{"compound": "Ba₂BiAlO₆ (barium bismuth aluminum oxide)", "space_group": "Fm3̄m, cubic", "system": "electron carriers", "method": "HSE06 with spin–orbit coupling", "highest power factor over relaxation time (300 K) [×10¹⁰ W/(m K² s)]": 1.7, "highest power factor over relaxation time (600 K) [×10¹⁰ W/(m K² s)]": 4.8, "highest power factor over relaxation time (900 K) [×10¹⁰ W/(m K² s)]": 8.6}
{"compound": "SrSnF₄ (strontium tin fluoride)", "space_group": "P4/mmm, tetragonal", "method": "r2SCAN", "remark": "has imaginary modes", "most imaginary phonon frequency [cm-1]": -133, "highest phonon frequency [cm-1]": 363, "highest longitudinal phonon frequency at gamma [cm-1]": 363}
{"compound": "K₂MnV₂O₇ (potassium manganese vanadium oxide)", "space_group": "P4̄2₁m, tetragonal", "method": "r²SCAN+U and HSE06", "highest polar longitudinal frequency [cm-1]": 981}
{"compound": "YAg₂Si₂ (yttrium silver silicide)", "space_group": "I4/mmm, tetragonal", "method": "r2SCAN", "plasma energy [eV]": 4.4, "root mean square Fermi speed [×10⁶ m/s]": 0.86, "coupling weighted logarithmic mean phonon energy [meV]": 18, "coupling weighted root mean square phonon energy [meV]": 24, "lambda times mean square phonon energy [meV²]": 120, "phonon energy below which half of lambda lies [meV]": 16}
{"compound": "MgSnO3", "space_group": "R3c", "system": "at 600 K", "method": "r2SCAN", "frequency below which heat is carried in 100 nm grains (50%) [cm-1]": 102, "frequency below which heat is carried in 100 nm grains (90%) [cm-1]": 264}
{"compound": "In2VO5", "space_group": "Pna21", "system": "at 300 K", "method": "r²SCAN+U", "frequency below which heat is carried in 100 nm grains (50%) [cm-1]": 75, "frequency below which heat is carried in 100 nm grains (90%) [cm-1]": 234}
{"compound": "Ba₃GeO₅", "space_group": "P4̄3m, cubic", "system": "hole carriers", "method": "r²SCAN with spin–orbit coupling", "highest power factor over relaxation time (300 K) [×10¹⁰ W/(m K² s)]": 63, "highest power factor over relaxation time (600 K) [×10¹⁰ W/(m K² s)]": 100, "highest power factor over relaxation time (900 K) [×10¹⁰ W/(m K² s)]": 120}
{"compound": "CoMnCr4S8", "space_group": "F-43m", "method": "r2SCAN", "highest phonon frequency [cm-1]": 383, "highest longitudinal phonon frequency at gamma [cm-1]": 378, "mean phonon frequency [cm-1]": 249, "Debye temperature of the mean phonon frequency [K]": 477, "widest phonon gap [cm-1]": 0, "zero point energy [meV/atom]": 46.3}
{"compound": "francisite-type ErCu₃O₂(SeO₃)₂Cl", "system": "at T = 300 K", "method": "r2SCAN", "frequency below which heat is carried (50%) [cm-1]": 71, "frequency below which heat is carried (90%) [cm-1]": 312}
{"compound": "AgAlSiO4", "space_group": "I-4", "method": "r2SCAN", "remark": "signs depend on the cell's orientation", "piezoelectric strain coefficient (d14) [pC/N]": -5.4, "piezoelectric strain coefficient (d15) [pC/N]": -2.4, "piezoelectric strain coefficient (d31) [pC/N]": -2.1, "piezoelectric strain coefficient (d36) [pC/N]": -6.1}
{"compound": "CaSc2Te4", "space_group": "P2/m", "system": "at 600 K", "method": "r²SCAN+rVV10", "lattice thermal conductivity [W/(m K)]": 2.2, "isotopically pure lattice thermal conductivity [W/(m K)]": 2.2, "lattice thermal conductivity in 100 nm grains [W/(m K)]": 1.8, "lattice thermal diffusivity [mm²/s]": 1.7, "isochoric heat capacity [MJ/(m³ K)]": 1.32, "heat capacity weighted anharmonic linewidth percent of frequency": 3.8}
{"compound": "BiGeSbO₆", "space_group": "P312, trigonal", "method": "r2SCAN", "remark": "signs depend on the cell's orientation", "electrons' part of the Pockels coefficient (r22) [pm/V]": 0.13, "electrons' part of the Pockels coefficient (r41) [pm/V]": 0.00}
{"compound": "CuInGeSe₄", "space_group": "I4̄, tetragonal", "method": "r²SCAN+rVV10", "mean on site force constant (Cu) [N/m]": 67, "mean on site force constant (In) [N/m]": 139, "mean on site force constant (Ge) [N/m]": 203, "mean on site force constant (Se) [N/m]": 128}
{"compound": "Ga₃AlN₄ (gallium aluminum nitride)", "space_group": "P4̄3m, cubic", "method": "r2SCAN", "remark": "without LO-TO splitting", "top optical phonon [cm⁻¹]": 712}
{"compound": "MnAlSi", "space_group": "Pnma", "method": "r2SCAN", "rms displacement at 298 K (Mn, a) [Å]": 0.048, "rms displacement at 298 K (Mn, b) [Å]": 0.048, "rms displacement at 298 K (Mn, c) [Å]": 0.055, "rms displacement at 298 K (Al, a) [Å]": 0.065, "rms displacement at 298 K (Al, b) [Å]": 0.064, "rms displacement at 298 K (Al, c) [Å]": 0.058}
{"compound": "Rb₂UO₄ (rubidium uranium oxide)", "space_group": "I4/mmm, tetragonal", "method": "r2SCAN", "mean on site force constant (Rb) [N/m]": 40, "mean on site force constant (U) [N/m]": 648, "mean on site force constant (O) [N/m]": 141}
{"compound": "Hf₇TiO₁₆ (hafnium titanium oxide)", "space_group": "P1, triclinic", "method": "r2SCAN", "largest longitudinal e [C/m²]": 3.34, "largest longitudinal d [pC/N]": 21.6, "largest shear d [pC/N]": 30.1, "size of hydrostatic d [pC/N]": 24.2, "largest longitudinal g [mV m/N]": 73.2, "largest thickness coupling k2 [%]": 19.7}
{"compound": "BaSi₄O₉", "space_group": "P321, trigonal", "system": "electron carriers", "method": "HSE06 with spin–orbit coupling", "highest power factor over relaxation time (300 K) [×10¹⁰ W/(m K² s)]": 3.5, "highest power factor over relaxation time (600 K) [×10¹⁰ W/(m K² s)]": 12, "highest power factor over relaxation time (900 K) [×10¹⁰ W/(m K² s)]": 23}
{"compound": "La₂CoInO₆ (lanthanum cobalt indium oxide)", "space_group": "P2₁/c, monoclinic", "system": "at T = 600 K", "method": "r²SCAN+U", "cubic forces at classical thermal displacements percent of harmonic": 21, "four phonon percent of heat carrying phonons scattering": 11, "tunnelling percent of conductivity": 25}
{"compound": "Mg4ZnSe5", "space_group": "R3m", "method": "r²SCAN+rVV10 and r²SCAN", "remark": "signs depend on the cell's orientation", "piezoelectric stress coefficient (e15) [C/m²]": 0.14, "piezoelectric stress coefficient (e22) [C/m²]": 0.15, "piezoelectric stress coefficient (e31) [C/m²]": 0.12, "piezoelectric stress coefficient (e33) [C/m²]": -0.23}
{"compound": "SrCaHf₂O₆ (strontium calcium hafnium oxide)", "space_group": "Imm2, orthorhombic", "method": "HSE06", "electronic permittivity": 3.86, "refractive index": 1.97, "birefringence": 0.010, "reflectance below the gap": 0.106, "electronic polarisability [Å³ per formula unit]": 15.5}
{"compound": "Ba₃Tm₂O₅Cl₂", "space_group": "I4/mmm, tetragonal", "method": "r2SCAN", "remark": "has imaginary modes; without LO-TO splitting", "top optical phonon [cm⁻¹]": 707}
{"compound": "SrMg₂Ga₂N₄ (strontium magnesium gallium nitride)", "space_group": "Cm, monoclinic", "system": "electron carriers", "method": "HSE06 with spin–orbit coupling", "Seebeck coefficient at 900 K (doping 1e+18 per cm³) [μV/K]": -450, "Seebeck coefficient at 900 K (doping 1e+19 per cm³) [μV/K]": -256, "Seebeck coefficient at 900 K (doping 1e+20 per cm³) [μV/K]": -98}
{"compound": "Na(H₃PO₄)(HSO₄)", "space_group": "P2₁, monoclinic", "system": "hole carriers", "method": "HSE06 with spin–orbit coupling", "remark": "The holes are so heavy that they may hop rather than move in bands, which the calculation assumes", "Seebeck coefficient at 600 K (doping 1e+18 per cm³) [μV/K]": 833, "Seebeck coefficient at 600 K (doping 1e+19 per cm³) [μV/K]": 635, "Seebeck coefficient at 600 K (doping 1e+20 per cm³) [μV/K]": 436, "Seebeck coefficient at 600 K (doping 1e+21 per cm³) [μV/K]": 235}